Relaxed structures from a DFT study of one Zr atom on free-standing monolayer GaS with one S vacancy in the upper face

They can include metastable forms and reference structures, such as a clean host or a free molecule. Learned potentials proposed many of the starting structures, and made any amorphous part.

A slab (Ga32S31Zr, net moment 2 μB), relaxed in r2SCAN+rVV10:
64
Lattice="14.3082 0 0 -7.1541 12.3913 0 0 0 19" pbc="T T F"
S 1.769 3.164 6.728
S 7.248 6.13 6.739
S 3.521 6.19 6.712
S -1.765 3.133 6.819
S 5.358 3.072 6.889
S 8.984 3.059 6.851
S -3.549 6.216 6.916
S 0.024 6.272 6.896
S -1.735 9.315 6.904
S -3.604 12.365 6.87
S -0.013 12.381 6.933
S 7.132 12.357 6.902
S 3.601 12.342 7.034
S 8.897 9.329 7.103
S 1.907 9.368 7.065
S 5.482 9.288 7.162
Ga 1.758 1.12 7.833
Ga 5.387 7.022 7.788
Ga 7.192 4.104 7.898
Ga 10.765 4.112 7.937
Ga 0.015 4.169 7.897
Ga 3.536 4.159 7.864
Ga 5.312 1.002 7.952
Ga 8.935 1.031 7.989
Ga 12.546 1.101 7.994
Ga 1.85 7.241 7.967
Ga 8.931 7.184 7.972
Ga -1.768 7.262 7.989
Ga -3.526 10.323 7.988
Ga 0.03 10.338 8.042
Ga 3.71 10.326 8.211
Ga 7.239 10.487 8.336
Ga 1.509 1.235 10.248
Ga 5.425 6.901 10.183
Ga 7.171 4.067 10.343
Ga 3.545 4.167 10.319
Ga 5.235 0.994 10.397
Ga 12.837 0.978 10.421
Ga 8.897 1.095 10.408
Ga 10.793 4.062 10.379
Ga 0.011 4.209 10.352
Ga 8.956 7.065 10.405
Ga -1.758 7.259 10.427
Ga 1.876 7.286 10.411
Ga 6.122 9.186 10.405
Ga -3.506 10.266 10.411
Ga 0.041 10.351 10.482
Ga 3.673 10.532 10.728
Zr 7.7 11.242 11.225
S -1.698 3.1 11.443
S 5.31 3.08 11.393
S 1.781 3.173 11.448
S 7.072 0.043 11.5
S 10.729 0.265 11.497
S 8.946 3.131 11.475
S -3.517 6.131 11.462
S 7.156 6.07 11.486
S 3.643 6.213 11.464
S 0.06 6.254 11.457
S -5.242 9.134 11.484
S -3.902 12.331 11.451
S -1.732 9.303 11.56
S 1.861 9.332 11.568
S 5.575 10.341 12.288

A slab (Ga32S31Zr, net moment 2 μB), relaxed in r2SCAN+rVV10:
64
Lattice="14.3082 0 0 -7.1541 12.3913 0 0 0 19" pbc="T T F"
S -0.069 0.235 6.93
S -5.278 9.288 7.182
S 3.543 0.013 7.369
S 7.129 0.027 7.409
S 10.71 0.048 7.361
S 5.339 3.119 7.419
S 8.938 3.123 7.397
S -3.574 6.2 7.395
S 0.006 6.187 7.41
S 3.511 6.162 7.35
S 7.142 6.179 7.411
S -1.73 9.274 7.35
S 1.793 9.295 7.358
S -1.796 3.13 7.46
S 5.385 9.33 7.458
S 1.774 3.003 7.638
Ga 7.351 10.683 8.086
Ga -3.544 10.311 8.348
Ga 5.311 7.175 8.425
Ga 8.923 7.293 8.441
Ga 0.019 10.336 8.448
Ga 3.544 10.387 8.426
Ga 1.625 0.783 8.514
Ga 5.314 1.041 8.456
Ga 12.572 0.998 8.46
Ga 8.937 1.061 8.469
Ga 3.571 4.146 8.52
Ga 7.152 4.116 8.486
Ga -0.025 4.154 8.537
Ga 10.717 4.154 8.5
Ga -1.791 7.227 8.464
Ga 1.781 7.245 8.465
Ga 7.003 8.882 9.777
Ga -3.538 10.315 10.796
Ga 3.547 10.452 10.847
Ga 5.283 1.055 10.888
Ga 8.929 1.079 10.906
Ga 7.158 4.121 10.927
Ga 10.756 4.098 10.936
Ga 5.34 7.224 10.913
Ga 9.034 7.19 10.911
Ga -1.788 7.26 10.912
Ga 1.79 7.29 10.916
Ga 0.022 10.358 10.888
Zr 7.692 11.3 10.866
Ga 12.783 0.797 11.049
Ga -0.058 4.238 10.958
Ga 3.634 4.24 10.95
Ga 1.465 1.288 11.196
S 5.569 9.608 11.655
S 7.094 0.036 11.948
S 12.551 3.015 11.941
S -5.303 9.323 11.927
S -3.744 12.381 11.894
S 10.709 0.064 11.968
S 5.351 3.104 12.015
S 8.937 3.12 12.02
S -3.512 6.167 12.04
S 7.164 6.218 11.959
S -0.002 6.29 12.029
S -1.772 9.343 11.953
S 1.825 9.352 11.979
S 1.799 3.316 12.069
S 3.575 6.297 12.07

A slab (Ga32S31Zr, net moment 2 μB), relaxed in r2SCAN+rVV10:
64
Lattice="14.3082 0 0 -7.1541 12.3913 0 0 0 19" pbc="T T F"
S 1.77 3.167 6.541
S 10.714 0.064 6.604
S -1.776 3.106 6.649
S 3.587 6.223 6.649
S 1.734 9.294 6.554
S 7.117 0.002 6.696
S 5.346 3.092 6.701
S 8.927 3.126 6.657
S -0.005 6.235 6.694
S 7.178 6.197 6.683
S 10.72 6.207 6.746
S -1.834 9.283 6.661
S -3.626 12.349 6.681
S 7.126 12.285 6.741
S 5.371 9.362 7.015
S 8.795 9.326 7.06
Ga 1.735 1.112 7.626
Ga 5.3 1.008 7.722
Ga 12.525 1.029 7.721
Ga 8.938 1.058 7.719
Ga 0.008 4.149 7.714
Ga 3.533 4.154 7.712
Ga 1.811 7.283 7.722
Ga -0.01 10.297 7.716
Ga 3.393 10.425 7.746
Ga 7.149 4.135 7.76
Ga 10.74 4.099 7.751
Ga -1.79 7.246 7.785
Ga 5.376 7.166 7.803
Ga -3.569 10.308 7.799
Ga 8.921 7.168 7.868
Ga 7.047 10.438 8.279
Ga 1.384 1.19 10.013
Ga 8.968 1.055 10.149
Ga 5.296 1.014 10.163
Ga 12.756 0.97 10.189
Ga 10.793 4.015 10.191
Ga 7.16 4.069 10.206
Ga 0.017 4.176 10.163
Ga 3.552 4.155 10.162
Ga 5.54 7.142 10.217
Ga -1.736 7.218 10.228
Ga 1.879 7.3 10.171
Ga -3.391 10.194 10.215
Ga 0.07 10.305 10.162
Ga 3.496 10.467 10.156
Ga 9.003 6.998 10.289
Ga 5.666 9.563 10.628
Zr -6.263 11.01 11.093
S 10.766 0.129 11.233
S 1.769 3.11 11.244
S 5.309 3.051 11.247
S 0.09 6.226 11.241
S -3.929 12.319 11.2
S -0.04 12.39 11.201
S -1.697 3.048 11.257
S 8.952 3.075 11.277
S -3.449 6.048 11.303
S 3.644 6.231 11.257
S -1.646 9.282 11.349
S 1.824 9.333 11.296
S 7.204 6.059 11.403
S -4.97 8.974 11.464
S 6.203 10.949 12.459

A slab (Ga32S31Zr, net moment 2 μB), relaxed in r2SCAN+rVV10:
64
Lattice="14.3082 0 0 -7.1541 12.3913 0 0 0 19" pbc="T T F"
S -3.457 6.047 6.972
S 7.088 6.095 6.992
S -5.251 9.134 7.017
S 5.326 3.055 7.134
S 3.509 6.102 7.148
S 5.3 9.168 7.072
S -3.523 12.347 7.094
S 8.979 3.048 7.155
S -0.003 6.097 7.246
S 1.778 9.25 7.184
S -1.791 9.268 7.192
S 0.033 12.358 7.162
S 3.608 12.356 7.166
S 1.772 2.985 7.314
S 12.563 2.977 7.317
S 7.145 12.232 7.336
Ga 9.004 6.978 8.005
Ga 7.199 9.976 8.067
Ga 5.394 1.002 8.21
Ga 8.976 0.991 8.241
Ga 7.146 4.08 8.155
Ga 10.756 4.104 8.244
Ga 5.337 7.11 8.165
Ga -1.827 7.172 8.21
Ga -3.602 10.305 8.23
Ga 3.583 10.291 8.224
Ga 3.569 4.077 8.281
Ga 1.775 7.182 8.264
Ga -0.002 10.299 8.258
Ga 1.946 0.904 8.358
Ga 12.446 0.943 8.443
Ga 0.008 4.054 8.397
Zr 7.324 12.047 10.047
Ga 8.748 7.092 10.402
Ga 7.523 9.191 10.43
Ga 5.446 1.134 10.645
Ga 7.148 4.098 10.59
Ga 5.295 7.157 10.615
Ga -1.93 7.316 10.643
Ga 9.002 1.031 10.678
Ga 3.594 4.184 10.726
Ga 10.68 4.239 10.689
Ga 1.735 7.262 10.693
Ga 3.611 10.342 10.668
Ga -0.048 10.36 10.693
Ga -3.683 10.655 10.693
Ga -0.03 4.202 10.837
Ga 12.647 1.049 11.281
Ga 1.753 1.249 11.306
S 5.446 9.256 11.611
S 7.188 0.043 11.727
S 8.933 3.111 11.711
S 5.403 3.151 11.749
S 7.088 6.101 11.673
S 10.551 6.355 11.698
S 1.777 9.328 11.735
S -1.943 9.392 11.701
S 3.533 6.246 11.773
S -0.117 6.331 11.76
S -5.741 10.627 11.809
S 3.79 0.229 11.898
S -1.879 3.267 11.907
S 3.515 12.349 11.875
S 1.831 3.406 12.028

A slab (Ga32S31Zr, net moment 2 μB), relaxed in r2SCAN+rVV10:
64
Lattice="14.3082 0 0 -7.1541 12.3913 0 0 0 19" pbc="T T F"
S -1.752 3.155 6.991
S 1.789 3.183 7.036
S -1.825 9.307 7.047
S 3.539 12.319 6.989
S 3.548 0.053 7.133
S 5.356 3.113 7.104
S 8.95 3.085 7.089
S -0.016 6.22 7.091
S 7.13 6.184 7.104
S 10.723 6.187 7.053
S 5.294 9.243 7.051
S 1.755 9.284 7.09
S 8.877 9.278 7.129
S -0.002 12.39 7.051
S 3.568 6.195 7.16
S -7.064 12.333 7.405
Ga 5.385 1.029 8.143
Ga 8.966 0.994 8.126
Ga 12.416 1.083 8.095
Ga 10.769 4.117 8.126
Ga -1.824 7.246 8.136
Ga 8.947 7.202 8.147
Ga -3.605 10.333 8.116
Ga -0.039 10.337 8.136
Ga 3.567 4.124 8.194
Ga 7.163 4.117 8.172
Ga -0.008 4.155 8.165
Ga 1.753 7.242 8.183
Ga 5.362 7.226 8.196
Ga 3.545 10.312 8.167
Ga 1.865 1.303 8.32
Ga 6.97 10.123 8.318
Zr -5.999 11.736 9.98
Ga 12.841 0.844 10.444
Ga 5.373 1.014 10.565
Ga 9.026 0.991 10.572
Ga 3.577 4.1 10.643
Ga 7.176 4.108 10.61
Ga 10.799 4.068 10.571
Ga -0.021 4.196 10.631
Ga -1.826 7.24 10.575
Ga 1.755 7.24 10.611
Ga 5.382 7.221 10.642
Ga 8.953 7.219 10.57
Ga -3.498 10.268 10.578
Ga -0.035 10.34 10.576
Ga 3.504 10.302 10.633
Ga 6.609 10.529 11.342
Ga 1.3 1.393 11.394
S -3.61 12.361 11.536
S 7.185 0.004 11.648
S -1.72 2.987 11.613
S 8.987 3.063 11.638
S 3.569 6.189 11.65
S 10.735 6.156 11.648
S -5.364 9.322 11.553
S 3.706 12.377 11.614
S 5.375 3.069 11.683
S 7.175 6.185 11.686
S -0.056 6.254 11.68
S -1.767 9.272 11.694
S 1.706 9.301 11.681
S 1.774 3.465 12.011
S 5.044 9.109 11.998

A slab (Ga32S31Zr, net moment 2 μB), relaxed in r2SCAN+rVV10:
64
Lattice="14.3082 0 0 -7.1541 12.3913 0 0 0 19" pbc="T T F"
S -0.01 0.026 6.727
S 10.679 0.027 6.742
S -5.287 9.261 6.718
S 5.368 9.31 6.728
S -1.751 3.122 6.787
S 8.946 3.122 6.83
S -3.526 6.184 6.808
S 0.038 6.231 6.801
S 7.163 6.201 6.824
S -1.765 9.318 6.803
S 1.785 9.318 6.803
S 7.086 0.033 6.857
S 5.356 3.107 6.866
S 3.605 6.217 6.865
S 3.448 0.048 7.021
S 1.805 3.056 6.979
Ga 7.207 10.325 7.741
Ga 12.503 1.021 7.825
Ga 8.986 7.23 7.846
Ga 3.594 10.363 7.808
Ga 8.921 1.046 7.874
Ga 7.157 4.142 7.912
Ga 10.778 4.119 7.878
Ga 0.014 4.174 7.882
Ga 3.585 4.153 7.942
Ga -1.755 7.253 7.878
Ga 1.805 7.264 7.896
Ga 5.403 7.302 7.871
Ga -3.567 10.309 7.894
Ga 0.001 10.348 7.898
Ga 5.298 1.05 7.955
Ga 1.577 0.987 8.213
Ga 7.541 10.611 10.127
Ga 3.61 10.406 10.242
Ga 12.677 0.927 10.276
Ga 8.92 1.066 10.315
Ga 10.81 4.092 10.316
Ga 0.009 4.246 10.313
Ga 9.026 7.187 10.278
Ga -1.737 7.255 10.326
Ga 1.841 7.298 10.335
Ga 5.484 7.336 10.323
Ga -3.524 10.242 10.332
Ga 0.024 10.36 10.34
Ga 5.31 1.088 10.387
Ga 7.186 4.149 10.354
Ga 3.7 4.253 10.369
Zr 1.121 0.959 11.034
S 10.756 0.051 11.333
S 5.549 9.56 11.263
S -3.743 12.372 11.295
S 7.123 0.031 11.423
S -1.683 3.07 11.388
S 8.987 3.118 11.405
S 1.858 3.294 11.418
S -3.5 6.158 11.38
S 7.211 6.232 11.401
S 0.052 6.272 11.432
S 3.681 6.344 11.418
S -5.289 9.201 11.354
S -1.725 9.297 11.442
S 1.865 9.369 11.386
S 5.398 3.139 11.485
Ga 6.578 11.643 12.282

A slab (Ga32S31Zr, net moment 2 μB), relaxed in r2SCAN+rVV10:
64
Lattice="14.3082 0 0 -7.1541 12.3913 0 0 0 19" pbc="T T F"
S -0.001 0.011 6.9
S -1.812 3.215 7.224
S 1.81 3.215 7.225
S -5.284 9.23 7.224
S 5.283 9.229 7.224
S -3.473 12.366 7.225
S 3.473 12.366 7.226
S 7.153 0.018 7.387
S 5.362 3.106 7.387
S 8.944 3.106 7.387
S 0 6.193 7.409
S 3.583 6.201 7.386
S 7.153 6.207 7.387
S 10.723 6.201 7.387
S -1.8 9.309 7.409
S 1.798 9.309 7.408
Ga 1.871 1.09 8.103
Ga 12.436 1.091 8.104
Ga 7.153 10.238 8.105
Ga 5.355 1.03 8.443
Ga 8.952 1.03 8.443
Ga -0.001 4.089 8.435
Ga 3.561 4.138 8.443
Ga 7.153 4.14 8.449
Ga 10.745 4.137 8.443
Ga 5.359 7.251 8.442
Ga 8.947 7.252 8.442
Ga -3.622 10.361 8.434
Ga 3.62 10.36 8.434
Ga -1.794 7.235 8.455
Ga 1.793 7.235 8.454
Ga -0.001 10.342 8.454
Zr 0 0.009 9.634
Ga 5.346 1.036 10.888
Ga 8.961 1.037 10.888
Ga -0.001 4.077 10.921
Ga 3.562 4.126 10.888
Ga 7.153 4.14 10.877
Ga 10.744 4.126 10.888
Ga -1.794 7.234 10.877
Ga 1.793 7.235 10.877
Ga 5.369 7.257 10.888
Ga 8.937 7.257 10.888
Ga -0.001 10.341 10.877
Ga -3.632 10.367 10.921
Ga 3.631 10.366 10.921
Ga 1.727 1.006 11.291
Ga 12.581 1.007 11.291
Ga 7.153 10.407 11.293
S 7.153 0.021 11.934
S 5.366 3.108 11.944
S 8.941 3.108 11.944
S -0.001 6.193 11.924
S 3.586 6.199 11.933
S 7.153 6.204 11.944
S 10.72 6.199 11.933
S -1.799 9.308 11.923
S 1.798 9.309 11.923
S -1.817 3.193 12.099
S 1.815 3.193 12.098
S -5.306 9.236 12.1
S 5.304 9.235 12.1
S -3.489 12.381 12.1
S 3.488 12.381 12.098

A slab (Ga32S31Zr, net moment 2 μB), relaxed in r2SCAN+rVV10:
64
Lattice="14.3082 0 0 -7.1541 12.3913 0 0 0 19" pbc="T T F"
S 3.821 0.161 6.474
S 13.994 0.016 6.568
S 8.933 9.166 6.706
S 10.601 0.02 6.981
S 8.922 3.16 7.128
S -1.819 3.251 7.05
S 7.132 0.068 7.249
S 5.358 3.149 7.247
S 3.588 6.246 7.2
S -0.01 6.288 7.177
S 1.79 9.331 7.186
S -1.791 9.372 7.227
S -3.61 6.297 7.263
S 7.179 6.26 7.3
S 5.397 9.336 7.253
S 1.772 3.139 7.379
Ga -3.722 10.533 7.614
Zr 1.722 0.68 7.678
Ga 7.323 10.41 7.945
Ga 12.374 1.118 8.009
Ga 8.966 1.104 8.223
Ga 10.7 4.183 8.22
Ga 3.567 10.431 8.219
Ga 5.267 1.037 8.254
Ga -0.097 4.235 8.284
Ga 3.616 4.219 8.345
Ga 7.18 4.158 8.293
Ga -1.795 7.287 8.301
Ga 1.793 7.275 8.283
Ga 5.359 7.261 8.326
Ga 8.945 7.421 8.321
Ga 0.025 10.387 8.293
Ga -5.129 11.094 9.573
Ga 12.743 1.127 10.441
Ga 0.946 0.828 10.563
Ga 10.717 4.149 10.648
Ga 3.682 10.426 10.648
Ga 9.07 1.074 10.655
Ga 7.161 4.097 10.713
Ga 0.007 4.176 10.714
Ga -1.75 7.242 10.724
Ga 5.389 7.235 10.749
Ga 1.834 7.265 10.727
Ga 0.06 10.356 10.715
Ga 5.193 0.91 10.788
Ga 3.534 4.094 10.761
Ga 8.936 7.397 10.854
Ga -3.701 10.322 11.429
Ga 7.521 10.668 11.514
S 1.707 2.925 11.631
S 7.229 0.056 11.665
S 10.959 0.098 11.654
S 5.352 3.053 11.738
S 12.505 3.112 11.667
S -3.558 6.203 11.73
S 1.896 9.361 11.749
S 5.504 9.398 11.655
S 8.973 3.107 11.774
S 0.044 6.228 11.801
S 3.58 6.197 11.826
S 7.164 6.173 11.775
S -1.693 9.273 11.824
S 3.686 0.028 12.224
S 8.973 9.05 12.526

A slab (Ga32S31Zr, net moment 2 μB), relaxed in r2SCAN+rVV10:
64
Lattice="14.3082 0 0 -7.1541 12.3913 0 0 0 19" pbc="T T F"
S 5.208 9.14 6.882
S 6.753 12.161 6.88
S 3.364 12.332 6.882
S 8.952 3.111 7.145
S -1.751 3.174 7.085
S -3.546 6.215 7.118
S 7.169 6.199 7.146
S -5.282 9.289 7.085
S 1.72 9.255 7.145
S 7.077 0.018 7.207
S 1.785 3.197 7.23
S 3.553 6.122 7.208
S -0.006 6.174 7.229
S -1.811 9.3 7.229
S -3.495 12.341 7.231
S 5.351 3.091 7.262
Zr 1.483 0.858 7.867
Ga 12.181 1.068 8.055
Ga 7.015 10.017 8.056
Ga 3.562 10.318 8.075
Ga 8.931 1.016 8.181
Ga 7.191 4.153 8.243
Ga 10.757 4.161 8.196
Ga 5.344 7.228 8.181
Ga 8.981 7.237 8.196
Ga -1.792 7.228 8.268
Ga 1.784 7.219 8.268
Ga -0.012 10.329 8.267
Ga 5.385 1.059 8.382
Ga -0.037 4.135 8.36
Ga 3.608 4.136 8.382
Ga -3.593 10.293 8.36
Ga 0.451 0.261 10.269
Ga 12.53 1.116 10.45
Ga 7.231 10.294 10.45
Ga 3.668 10.38 10.545
Ga 9.07 1.043 10.617
Ga 10.798 4.181 10.639
Ga 5.438 7.336 10.618
Ga 9.019 7.262 10.64
Ga 7.232 4.177 10.674
Ga -1.75 7.252 10.702
Ga 1.841 7.266 10.697
Ga 0.057 10.354 10.697
Ga 5.473 1.064 10.825
Ga 0.082 4.128 10.811
Ga 3.657 4.21 10.825
Ga -3.54 10.4 10.81
S 10.858 0.019 11.662
Ga 1.955 1.13 11.742
S -1.773 3.089 11.713
S 9.024 3.115 11.696
S 7.209 6.259 11.696
S -5.366 9.313 11.713
S 1.893 9.355 11.693
S 5.445 9.396 11.663
S 7.318 0.031 11.761
S 5.475 3.162 11.821
S -3.536 6.22 11.76
S 0.045 6.253 11.786
S 3.685 6.324 11.761
S -1.718 9.306 11.785
S 1.917 3.405 12.12
S -3.248 12.351 12.12
